First-principles data

[r2SCAN+rVV10] β-Si3N4(0001) with 6.0 OH and 6.0 NH per nm², carrying the product of O-H* + Ru(EtCp)(dmpd) → O-Ru(EtCp)* + Hdmpd, H2 adsorbed, 1.50 nm² cell (remark: includes a rearrangement of the surface; the reference surface relaxed to a lower form; the slab has a lower form): change in the cell's dipole moment on adsorption (positive if its positive end points outward) = 0.31 e Å, adsorption-energy ZPE correction = 0.15 eV, adsorption entropy ΔS_ads at 250 °C and 1 bar, harmonic approximation = -120 J/(mol K)
[r2SCAN+rVV10] TiN(111), with a full layer of O in the places of the next N, and H on one O in three, carrying the product of O-H* + Ru(EtCp)(NC4H4) → O-Ru(EtCp)* + pyrrole, H2 adsorbed, 0.93 nm² surface unit cell (remark: the precursor's own reaction is doubtful): change in the cell's dipole moment on adsorption (positive if its positive end points outward) = -0.02 e Å, ΔWF upon adsorption = 0.03 eV, adsorption-energy ZPE correction = 0.06 eV, adsorption entropy ΔS_ads at 250 °C and 1 bar, harmonic approximation = -78 J/(mol K)